First-principles data

We ran r²SCAN on ThNbN3 [Cmcm] and found that its effective electron mass in the c direction is 0.34 m_0, its b-axis electron effective mass is 1.2 m_0 and its me* along a is 2.5 m_0.

When UNa3S4 [#65] is calculated with r²SCAN, the effective electron mass in the c direction is 14 m_0, the me* along a is 20 m_0 and the b-axis electron effective mass is 29 m_0.

When CoTa2F12 [P-1] is calculated with r2SCAN+U+rVV10, the me* (7° from [100]) is 22 m_0 and the effective mass of electrons (19° from the normal to the a–c plane) is 38 m_0.

When Nb2VO6 [P42/mnm] is calculated with r2SCAN+U, the effective mass of conduction electrons within the a–b plane is 6.7 m_0 and the effective electron mass in the c direction is 1.0 m_0.

When Sn4SiSe6 [#9] is calculated with r2SCAN+rVV10, the me* (11° from [100]) is 0.94 m_0, the b-axis electron effective mass is 1.4 m_0 and the conduction-band effective mass at 11° from the normal to the (001) plane is 2.2 m_0.

When Cs2SiSe3 [#12] is calculated with r2SCAN+rVV10, the electron effective mass me* at 19° to [101] is 0.83 m_0, the b-axis electron effective mass is 1.6 m_0 and the electron effective mass me* at 2° to [10−1] is 3.4 m_0.

When RhCrLi4O6 [#1] is calculated with r2SCAN+U, the electron effective mass me* at 19° to [1−1−1] is 5.0 m_0, the electron effective mass me* at 7° to [101] is 13 m_0 and the electron effective mass me* at 16° to [01−1] is 26 m_0.

We ran r2SCAN+rVV10 on C16H8F6O6S2 [#2] and found that its me* along a is 0.95 m_0.

When HfAg2Cl6 [#162] is calculated with r2SCAN+rVV10, the effective mass of conduction electrons within the a–b plane is 0.85 m_0.

We ran r2SCAN+rVV10 on CuBiCsCl6 [#5] and found that its electron effective mass me* at 10° to [101] is 4.6 m_0, its b-axis electron effective mass is 9.9 m_0 and its electron effective mass me* at 6° to [10−1] is 16 m_0.

We ran r2SCAN+U on Pb2MnAlO2(BO3)2 [P21/c] and found that its me* at 5° from c is 0.98 m_0, its b-axis electron effective mass is 1.7 m_0 and its me* (5° from a*) is 4.2 m_0.

We ran r²SCAN on In2CaF8 [#12] and found that its me* at 16° from c is 0.57 m_0 and its electron mass transverse to that direction is 0.63 m_0.

When ZrSc2Cs2S6 [#12] is calculated with r2SCAN+rVV10, the b-axis electron effective mass is 0.54 m_0, the me* (7° from a*) is 0.75 m_0 and the me* at 7° from c is 1.5 m_0.

We ran r²SCAN on Na2ErWO4(PO4) [Ibca] and found that its me* along a is 1.9 m_0, its b-axis electron effective mass is 6.4 m_0 and its effective electron mass in the c direction is 9.9 m_0.

We ran r2SCAN+U+rVV10 on VFrOCl4 [#5] and found that its me* at 3° from c is 2.6 m_0, its b-axis electron effective mass is 12 m_0 and its me* (3° from a*) is 38 m_0.

When LiBaYCl6 [P-31c] is calculated with r2SCAN+rVV10, the effective mass of conduction electrons within the a–b plane is 3.0 m_0 and the effective electron mass in the c direction is 7.6 m_0.

We ran r²SCAN on PuMg4N5 [#87] and found that its effective mass of conduction electrons within the a–b plane is 4.7 m_0 and its effective electron mass in the c direction is 1.5 m_0.

When RhPdAgO4 [#74] is calculated with r²SCAN, the me* along a is 0.61 m_0, the effective electron mass in the c direction is 0.67 m_0 and the b-axis electron effective mass is 0.89 m_0.

We ran r²SCAN on CaSrS6 [#5] and found that its b-axis electron effective mass is 0.66 m_0, its me* (11° from [100]) is 1.0 m_0 and its conduction-band effective mass at 11° from the normal to the (001) plane is 2.1 m_0.

We ran r²SCAN on TcBi6O12 [#2] and found that its b-axis electron effective mass is 0.65 m_0, its me* (3° from a*) is 11 m_0 and its me* at 8° from c is 40 m_0.

We ran r2SCAN+rVV10 on NbK3O2S2 [#42] and found that its b-axis electron effective mass is 1.1 m_0, its me* along a is 1.3 m_0 and its effective electron mass in the c direction is 4.8 m_0.

We ran r2SCAN+rVV10 on ScRbSe4 [#125] and found that its effective mass of conduction electrons within the a–b plane is 0.46 m_0 and its effective electron mass in the c direction is 5.5 m_0.

We ran r2SCAN+U on WIn2TlF8 [#12] and found that its conduction-band effective mass at 2° from the normal to the (001) plane is 0.25 m_0, its me* (2° from [100]) is 3.3 m_0 and its b-axis electron effective mass is 5.7 m_0.

When Hg2PbTeO6 [#148] is calculated with r²SCAN, the effective mass of conduction electrons within the a–b plane is 0.39 m_0 and the effective electron mass in the c direction is 0.88 m_0.